Within r2SCAN, InGaAl2O6 (R-3) (+0.5% uniaxial strain along [0001]) is found to have a theoretical band gap Eg of 3.92 eV.
Within PBEsol, AlCuPt₂ (No. 99) is found to have a basal-plane resistivity scaling figure of merit (ρ0λ) of 10.07 10⁻¹⁶ Ω m² and an out-of-plane (c-axis) ρλ product of 35.00 10⁻¹⁶ Ω m².
Ba₄Ge₂SeS₇ (No. 1) (on the lattice of Ba4Si2SeS7) was studied in r2SCAN, where its low-frequency dielectric constant equals 14.3.
Within AM05, Fe2P-type Pt2Ge (P-62m) (remark: doubtful: it includes the strain energy of another functional's geometry) is found to have an E_f of -0.33 eV atom⁻¹.
BiPtLaO₆ (No. 149) was studied in G0W0+BSE (remark: doubtful), where its binding energy of the lowest Q = 0 exciton equals 0.728 eV, its energy of the lowest optically active exciton equals 2.910 eV and its RI at 589 nm (incl. excitons) equals 2.482.
Y3LuB4 (Cm) (+1.6% biaxial strain in the (001) plane) was studied in r2SCAN, where its theoretical band gap Eg equals 0.00 eV.
KS₈ (No. 119) was studied in MACE-MPA-0 (machine-learned potential), where its atomic volume equals 32.7 Å^3/atom.
L12 Cu3Al (Pm-3m) was studied in EAM (force field), where its atomic volume equals 13.3 Å^3/atom.
Within r2SCAN, AlCdSbS (No. 160) is found to have an a of 4.287 angstrom, a unit cell dimension c of 20.65 angstrom, a ρ of 4.445 g/cc and a mean NN distance of 2.462 angstrom.
Within BLYP, RuNiLaSi₂ (No. 119) (on the lattice of LaNiRuGe2) is found to have a DOS within ~0.2 eV of EF of 0.661 states/eV per atom.
Within r2SCAN, Sb2Te3 (I41md) (on the lattice of In2Te3) (remark: without LO-TO splitting) is found to have an ω_max(Γ) of 148 cm⁻¹. Experimentally, unstrained Sb2Te3 (rhombohedral) has a highest zone-centre phonon of 165 cm⁻¹ (A1g mode).
AlGa₂B₂P₅ (No. 160) was studied in PBEsol, where its E_f equals -0.22 eV atom⁻¹.